Simulation summary

formula & functional & distance to the nearest Ta atom (at its lowest site) [Å] & height above the clean surface's outermost atom (at its lowest site) [Å] & Bader charge (at its lowest site) [e] & magnitude of its Hirshfeld spin moment (at its lowest site) [μB] \\
\hline
C_1 on Ta(110) & r2SCAN+rVV10 & 2.06 & 0.32 & -1.86 & 0.00 \\